Computed values

Q: What does r2SCAN+rVV10 give for AgYBaTe3 (space group Cmcm, #63)?
A: The bulk modulus B0 is 41 GPa.

Task: estimate the r2SCAN+rVV10 result for ordered Ge0.5Si0.5Se2 (space group P21, #4).
Answer: calculated density 4.24 g/cc, energy relative to competing phases 5 meV per atom and cohesive energy per atom 3.68 eV/atom

Q: What does HSE06+D3 give for YSbSe4 (space group Pc)?
A: The V/N is 24.6 Å³ per atom.

Task: estimate the revTPSS result for MnB2 (space group P6/mmm).
Answer: computed band gap 0.00 eV
Experiment gives MnB2 (P6/mmm) a band gap of 0 eV (a metal, no gap).

Q: What does r²SCAN give for GaBe2Cu2Co2Mn (space group P4/mmm, #123)?
A: The calculated density is 7.52 g/cc, the energy relative to competing phases is 70 meV per atom, the cohesive energy per atom is 4.00 eV/atom and the electronic density of states at the Fermi level N(EF) is 0.25 per eV per atom.

Task: estimate the r²SCAN result for RuScAg2O5 (space group P1, #1).
Answer: enthalpy of formation -1.52 eV/atom

Q: What does r²SCAN give for the (011) surface of Hg3AuSi2OF13 (space group P1) (remark: may be polar)?
A: The E_surf is 0.34 J m-2.

Q: What does r2SCAN+rVV10 give for Cu3Sb2 (space group Pnma, #62)?
A: The enthalpy of formation is 0.12 eV/atom.

Task: estimate the r²SCAN result for ZnAg3O2 (space group P-3m1, #164).
Answer: calculated density 8.88 g/cc, energy relative to competing phases 85 meV per atom, cohesive energy per atom 3.17 eV/atom and electronic density of states at the Fermi level N(EF) 0.45 per eV per atom

Task: estimate the r2SCAN+rVV10 result for AlAu6P3 (space group P-1, #2).
Answer: V/N 18.0 Å³ per atom

Q: What does r²SCAN give for IrCd3O6 (space group R3, #146)?
A: The energy relative to competing phases is 36 meV per atom.

Q: What does PBEsol+DMFT at 600 K with a fixed double counting, paramagnetic give for VCr3S8 (space group P63/mmc, #194) (double counting: fixed, bands: pbesol, kelvin: 600)?
A: The paramagnetic DMFT band gap is 0.0 eV, the ratio of the DMFT effective mass to the band mass is 1.48, the DMFT-calculated electronic heat capacity coefficient per f.u. is 18.3 mJ/(mol K²), the long-time μ_loc (DMFT) is 0.41 μ_B and the largest DMFT instantaneous local moment m_inst along the spin quantisation axis is 2.03 μ_B.

Q: What does r2SCAN+U give for Rh2FeCuO5 (space group P-6m2, #187)?
A: The spin-spiral stabilization energy relative to the most stable collinear configuration is 18.2 meV per magnetic atom, the turn angle per unit length of the magnetic spiral is 755 ° per nm, the spin-spiral period is 5 Å and the canting angle from collinear alignment of the spin spiral's closest spins that rotate relative to each other is 60 °.

Task: estimate the r2SCAN+U result for Mn4LiO8 (space group Cm, #8).
Answer: shear modulus 67 GPa and elastic modulus 170 GPa

Q: What does a learned potential, on a structure that the potential relaxed and DFT didn't give for PdCaO2 (space group P42/m, #84)?
A: The mean atomic volume of the structure optimised with a machine-learned potential and not with DFT is 13.86 Å³ per atom, the formation energy from a machine-learning potential on its own relaxed structure without DFT relaxation is -1.835 eV/atom and the MLP-predicted formation energy with respect to competing phases for a structure relaxed by the MLP only, without DFT is 166 meV per atom.

Task: estimate the r2SCAN+rVV10 result for NiN2O2F4 (space group P-1, #2).
Answer: bulk modulus B0 29 GPa

Task: estimate the r2SCAN+DMFT at 600 K with a fixed double counting result for AlRu2Y2 (space group Immm, #71).
Answer: magnetic-ion share of the DMFT DOS at the gap edge where that share is smaller (0 if gapless or if a wide band sets the gap) 0.00 %

Q: What does r²SCAN give for Mo3B (space group P-31m, #162)?
A: The enthalpy of formation is 0.06 eV/atom.

Q: What does r2SCAN+rVV10 give for MnCrAsF (space group Pmmn, #59)?
A: The enthalpy of formation is -1.13 eV/atom.

Task: estimate the r2SCAN+rVV10 result for TaGa2Se5 (space group P1, #1).
Answer: calculated density 6.20 g/cc, energy relative to competing phases 40 meV per atom, cohesive energy per atom 4.23 eV/atom and electronic density of states at the Fermi level N(EF) 0.13 per eV per atom

Q: What does r2SCAN+rVV10 give for Cu2SeO6 (space group P-1, #2)?
A: The enthalpy of formation is -0.62 eV/atom.

Task: estimate the GW (G0W0@HSE06) result for CdBr2Cl3 (space group P1, #1) (start: HSE06).
Answer: computed band gap 3.88 eV

Task: estimate the GGA-PBEsol result for a Ti3BO(301) slab (space group Pnma, #62).
Answer: E_surf 2.65 J m-2

Q: What does r2SCAN+U give for CrMnBaO6 (space group P21/c, #14)?
A: The enthalpy of formation is -2.21 eV/atom.